First-principles data

Ta2Os in P-3m1 by DFT-LDA (remark: doubtful: it includes the strain energy of another functional's geometry) → formation energy -0.2 eV per atom
Fe3Co2Ni in P-3m1 by revTPSS (remark: doubtful: it includes the strain energy of another functional's geometry) → formation energy 0.0 eV per atom
Sr2SI2 in R-3m by SevenNet-0+D3(BJ) (machine-learned potential) → formation energy -2.1 eV per atom
ZrCr2B4 in Immm by RPA@r²SCAN → formation energy -0.6 eV per atom
CsRbMgPb in Ama2 by SCAN+rVV10 (remark: doubtful: it includes the strain energy of another functional's geometry) → formation energy -0.3 eV per atom
PdNiIn4 in P4/mmm by DFT (PBEsol) → formation energy -0.3 eV per atom
TeAsCl in P3m1 by DFT-LDA → formation energy -0.4 eV per atom
Ge3Pb5 in Fmm2 by r²SCAN+rVV10 (remark: doubtful: it includes the strain energy of another functional's geometry) → formation energy 0.3 eV per atom